{"formula": "amino-functionalized HfO2(001) (monoclinic phase, μ-NH2 coverage 3.8/nm², μ-OH coverage 3.8/nm²)", "case": "HfCl4 adsorbed on a full inhibitor layer of aniline (bound by aniline + NH2* → C6H6N* + NH3; 3.8 per nm²), A = 1.06 nm², P = 10 Pa", "xc": "transition-state theory on optB88-vdW//r2SCAN+rVV10", "remark": "not checked against measurements; the slab has a lower form; with estimated vibrations", "lg θeq for molecular adsorption at 250 °C, with no reactions considered": -6.9}